Simulation summary

According to DFT-PBEsol, the (110) surface of Fe2PtNi (Pmmm) (4.2 Å film) has a γ_surf of 2.21 J m⁻². At the WC level, the tetragonal CuO(101) surface (P42/mmc) (7.7 Å thick layer) (remark: doubtful: it includes the strain energy of another functional's geometry) shows a γ_surf of 0.80 J m⁻². At the DFT-PBE level, the orthorhombic Ge2HfSi2Ti(110) surface (F222) (6.5 Å thick layer) shows a γ_surf of 1.48 J m⁻². At the PET-OMAD-S (machine-learned potential) level, the (010) surface of GaAl3N4 (Cm) (6.3 Å film) shows a γ_surf of 2.20 J m⁻². According to WC, the trigonal Bi2Mg3(11-20) surface (9.3 Å thick layer) (remark: doubtful: it includes the strain energy of another functional's geometry) has a γ_surf of 0.51 J m⁻². According to PW91, the C54-Si2Ti(100) surface (4.8 Å thick layer) (remark: doubtful: it includes the strain energy of another functional's geometry) has a γ_surf of 1.90 J m⁻². According to DFT-PBE, the (11-20) surface of wurtzite CuCl (P63mc) (3.8 Å film) has a γ_surf of 0.03 J m⁻². At the DFT-r2SCAN level, the hexagonal AlInO3(10-10) surface (P63/mmc) (11.4 Å thick layer) shows a γ_surf of 1.17 J m⁻². At the DFT-r2SCAN level, the (010) surface of BaSnS2 (P21/c) (6.0 Å film) (remark: doubtful: it includes the strain energy of another functional's geometry) shows a γ_surf of 0.23 J m⁻². At the WC level, the rhombohedral AsB2Sb(11-20) surface (R3m) (8.9 Å thick layer) shows a γ_surf of 1.37 J m⁻². According to DFT-PBE, the monoclinic C4PdPtRb4(010) surface (C2/m) (10.7 Å thick layer) (remark: doubtful: it includes the strain energy of another functional's geometry) has a γ_surf of 0.45 J m⁻². At the EAM (force field) level, the hexagonal NiPd(11-20) surface (P-6m2) (5.3 Å thick layer) shows a γ_surf of 1.74 J m⁻².